First-principles data

electron-attachment-induced cleavage of vapor-phase SbHF2 into neutral SbF2 and the atomic hydrogen anion by B2GP-PLYP-D3(BJ)//ωB97X-D3(BJ) (remark: not checked against measurements) → thermochemical threshold at 0 K 2.10 eV
the gas-phase ion-pair formation e⁻ + GeH3(NHMe) → GeH2(NHMe)⁺ + H⁻ + e⁻ by B2GP-PLYP-D3(BJ)//ωB97X-D3(BJ) (remark: not checked against measurements) → thermochemical threshold at 0 K 9.35 eV
gas-phase dissociative electron attachment e⁻ + HfMeF → HfMe + F⁻ by CCSD(T)//ωB97X-D3(BJ) (remark: not checked against measurements; the spin-orbit correction may lower a closed shell slightly too much) → thermochemical threshold at 0 K 3.56 eV
formation of the Rh(NH2)⁺/F⁻ ion pair in electron collisions with free RhF(NH2) molecules by B2GP-PLYP-D3(BJ)//ωB97X-D3(BJ) (remark: not checked against measurements; a ground state's spin is unsure) → thermochemical threshold at 0 K 8.33 eV
the gas-phase ion-pair formation e⁻ + IrHCl2 → IrCl2⁺ + H⁻ + e⁻ by r²SCAN-D4//ωB97X-D3(BJ) (remark: not checked against measurements) → thermochemical threshold at 0 K 11.87 eV
MoO⁻ + Br dissociation channel of electron attachment to an isolated MoOBr molecule by ωB97M-V//ωB97X-D3(BJ) (remark: not checked against measurements; a ground state's spin is unsure) → thermochemical threshold at 0 K 2.85 eV
gas-phase dissociative ionization e⁻ + In(O)Me → InMe⁺ + O + 2 e⁻ by ωB97M-V//ωB97X-D3(BJ) (remark: not checked against measurements) → thermochemical threshold at 0 K 10.69 eV
gas-phase dissociative electron attachment e⁻ + SnH(NMe2) → Sn(NMe2)⁻ + H by r²SCAN-D4//ωB97X-D3(BJ) (remark: not checked against measurements) → thermochemical threshold at 0 K 1.89 eV
the gas-phase dissociative electron attachment e⁻ + TiH2Cl2 → TiHCl2⁻ + H by CCSD(T)//ωB97X-D3(BJ) (remark: not checked against measurements; some of this molecule's thresholds have a large triples correction) → thermochemical threshold at 0 K 0.61 eV
formation of the SbCl⁺/Cl⁻ ion pair in electron collisions with free SbCl2 molecules by r²SCAN-D4//ωB97X-D3(BJ) (remark: not checked against measurements) → thermochemical threshold at 0 K 8.17 eV
gas-phase dissociative ionization e⁻ + SbH2(NHMe) → SbH2 + NHMe⁺ (rearranged) + 2 e⁻ by PBE0-D3(BJ)//ωB97X-D3(BJ) (remark: not checked against measurements) → thermochemical threshold at 0 K 8.30 eV
gas-phase dissociative ionization e⁻ + Cu(vtms) → Cu + SiMe3(vinyl)⁺ + 2 e⁻, vtms: vinyltrimethylsilane by ωB97M-V//ωB97X-D3(BJ) (remark: not checked against measurements; unsure, as CCSD(T) disagrees) → thermochemical threshold at 0 K 9.46 eV
gas-phase dissociative electron attachment e⁻ + YCl3(NCMe) → YCl3⁻ + MeCN, NCMe: acetonitrile by B2GP-PLYP-D3(BJ)//ωB97X-D3(BJ) (remark: not checked against measurements) → thermochemical threshold at 0 K -0.11 eV
gas-phase dipolar dissociation e⁻ + Ru(C2H4)(CO) → Ru(C2H4)⁻ + CO⁺ + e⁻ by r²SCAN-D4//ωB97X-D3(BJ) (remark: not checked against measurements; a ground state's spin is unsure) → thermochemical threshold at 0 K 15.58 eV
appearance of Cl⁺ from gaseous HfCl3 under electron impact (co-products: HfCl2 + 2 e⁻) by PBE0-D3(BJ)//ωB97X-D3(BJ) (remark: not checked against measurements) → thermochemical threshold at 0 K 18.21 eV
formation of the SnBr2⁺/I⁻ ion pair in electron collisions with free SnBr2I molecules by ωB97M-V//ωB97X-D3(BJ) (remark: not checked against measurements) → thermochemical threshold at 0 K 7.35 eV
the gas-phase dissociative electron attachment e⁻ + HfHCl3 → HfHCl2⁻ + Cl by CCSD(T)//ωB97X-D3(BJ) (remark: not checked against measurements) → thermochemical threshold at 0 K 4.19 eV
formation of the ZrCl2I⁺/Cl⁻ ion pair in electron collisions with free ZrCl3I molecules by ωB97M-V//ωB97X-D3(BJ) (remark: not checked against measurements) → thermochemical threshold at 0 K 9.01 eV
appearance of Cl⁺ from gaseous SiOCl2 under electron impact (co-products: SiOCl + 2 e⁻) by B2GP-PLYP-D3(BJ)//ωB97X-D3(BJ) (remark: not checked against measurements) → thermochemical threshold at 0 K 17.14 eV
gas-phase dissociative ionization e⁻ + SiH2(SiMe3) → SiH(SiMe3)⁺ + H + 2 e⁻ by CCSD(T)//ωB97X-D3(BJ) (remark: not checked against measurements) → thermochemical threshold at 0 K 10.66 eV
gas-phase dissociative ionization e⁻ + SnMe3(SiCl3) → SnMe3⁺ + SiCl3 + 2 e⁻ by ωB97M-V//ωB97X-D3(BJ) (remark: not checked against measurements) → thermochemical threshold at 0 K 9.35 eV
the gas-phase ion-pair formation e⁻ + PH(tBu) → PH⁻ + tBu⁺ + e⁻ by ωB97M-V//ωB97X-D3(BJ) (remark: not checked against measurements) → thermochemical threshold at 0 K 8.20 eV
gas-phase dissociative electron attachment e⁻ + EtNH2 → C2H5 + NH2⁻, parent molecule: ethylamine by PBE0-D3(BJ)//ωB97X-D3(BJ) (remark: not checked against measurements) → thermochemical threshold at 0 K 2.94 eV
the gas-phase dissociative electron attachment e⁻ + SiMe2(OiPr) → SiMe(OiPr) + CH3⁻ by B2GP-PLYP-D3(BJ)//ωB97X-D3(BJ) (remark: not checked against measurements) → thermochemical threshold at 0 K 2.22 eV